Calculated properties

formula, system, theory, remark, ¹⁷O NMR quadrupolar coupling parameter C_Q [MHz]
non-crystalline InGaZnO4 formed by cooling at 270 kelvin per picosecond, "O atom (bonded to 1 In and 3 Zn at 1.97 to 2.15 Å) (the lower in coupling of 2 such), defect-free, melt-quenched sample 1", HSE06 on r2SCAN geometries, such values missed their lab check; a learned potential made the glass, -1.28